Calculated properties

According to r2SCAN ΔSCF on r2SCAN+rVV10 geometries, an O atom (in C11H10Co2O5; bonded to C, and to Co of the surface; one of 3 alike) of the adsorbed product of the step CCTBA → CO* + C11H10Co2O5* (CCTBA dissociates at its Co-C bond) on bare Co(0001) (coverage 1.19 per nm²) (remark: not checked against measurements; the product may have lower forms) has a ΔE_B(O 1s) + Φ(adsorbate-free surface), relative to gaseous Co2(CO)6(HC≡CtBu), O bonded to C of -3.42 eV, an initial-state part of the O 1s shift (relative to O bonded to C in gaseous CCTBA, after adding the adsorbate-free surface's work function) of -0.47 eV and a final-state (screening) part of the O 1s shift (relative to O bonded to C in gaseous CCTBA, after adding the adsorbate-free surface's work function) of -2.95 eV. At the harmonic transition-state theory on rev-vdW-DF2 level, CH3CH2OH* → CH2CH2OH* + H* on Mo(110) precovered with 1.7 C6H6/nm² (1.75 nm² surface supercell) (remark: this method missed its lab check on clean surfaces' barriers) shows a base-10 logarithm of the forward reaction rate constant in s⁻¹ at 200 °C of 6.5, a base-10 logarithm of the forward reaction rate constant in s⁻¹ at 300 °C of 7.5, a base-10 logarithm of the forward reaction rate constant in s⁻¹ at 400 °C of 8.2 and a log10 of the reverse reaction rate per site in s⁻¹ at unit coverages and 300 °C of 2.5. At the r2SCAN+rVV10 level, a shorted capacitor of polar (Pca21) Hf0.5Zr0.5O2 (111) between Ir(111) electrodes (6 cation planes thick, ordered alloy, fcc Ir strained to fit the film, abrupt single-domain model, polarization counted from cubic fluorite, with 1/2 O removed for each outermost cation at its top interface, polarized toward the top interface) (remark: not checked against measurements) shows a ratio of the out-of-plane polarization in the middle of the film to that of the bulk of 98 %. At the LDA on r2SCAN+rVV10 geometries level, a substrate-free Hf0.5Zr0.5O2 film 6 cation layers thick, cut parallel to the (001) plane of the antipolar Pbca crystal (alternating Hf/Zr planes, 2 F substituting for each of 2 O per 53 Å² per side, indexed to a 10.0 × 5.2 × 5.1 Å cell) (remark: not checked against measurements; the bare film is only metastable) shows a reaction energy ΔE_r of the pristine film with HF, releasing H2O, per O replaced by 2 F (negative if favourable) of -3.136 eV.